{"formula": "Mg₅MnPt₆", "sg": "No. 71", "xc": "r2SCAN", "volume per atom [A^3/atom]": 15.4}
{"formula": "MgMn₂F₆", "sg": "No. 148", "case": "(0001) face, 10.1 Å film", "xc": "r²SCAN+rVV10", "surface formation energy [J/m²]": 0.19}
{"formula": "3R-LaCuO₂", "case": "Bi-for-Cu substitution, 1 in 8", "xc": "BLYP", "remark": "doubtful: the moment doesn't fit the electron count, so bands are partly filled on this k-mesh", "calculated maximum gap around the Fermi energy [eV]": 1.418, "calculated highest occupied to lowest unoccupied eigenvalue gap [eV]": 0.000}
{"formula": "Pd₁₃Ag₃", "sg": "No. 38", "case": "Cu-for-Pd substitution (site 5 of 7), 1 in 26", "xc": "PBEsol", "energy of substitution [eV]": -0.11}